DFT (r2SCAN) predicts that hexagonal Zr4ZnGeC2 [P-6m2, no. 187] has a g(EF) of 0.50 per eV per atom.
r2SCAN+rVV10 shifted to the HSE06 gap gives Hg5Re2O10 [P21/c] a computed absorption edge offset above Eg of 0.16 eV, an absorption threshold for vertical transitions at α = 10 μm⁻¹ of 3.27 eV, a direct optical absorption coefficient α at λ = 589 nm of 0.00 per μm and a theoretical maximum power conversion efficiency of a 0.5 μm thick solar cell from direct absorption of 8.4 %.
DFT (r2SCAN) gives tetragonal V5MoFe4 [P4/mmm, no. 123] an average V Bader charge of 0.76 e, an average Mo Bader charge of -0.69 e and an average Fe Bader charge of -0.78 e.
DFT (r2SCAN) gives rhombohedral BaAu6Zn12 [R-3m, no. 166] a 400–700 nm absorption cross section per volume of a sphere in water in the small-particle limit of 14 μm²/μm³ and a 700–1350 nm absorption cross section per volume of a sphere in water in the small-particle limit of 3.9 μm²/μm³.
DFT (r2SCAN) predicts that tetragonal HoCu4Al8 [I4/mmm, no. 139] has a cell volume per atom of 14.9 Å3/atom.
DFT (r2SCAN) gives tetragonal MgCu5Al2 [P4/mmm, no. 123] a dip position in the reflection spectrum of 620 nm and a R_min at the reflectivity dip of 37 %.
DFT (r2SCAN) gives tetragonal Ta5FeRu4 [P4/mmm, no. 123] an average Ta Bader charge of 1.11 e, an average Fe Bader charge of -0.68 e and an average Ru Bader charge of -1.22 e.
DFT (r2SCAN) gives monoclinic Ce6Pa4O19 [Cm, no. 8] a magnetization of 0.17 T and a spin polarization ratio at the Fermi level of 92 %.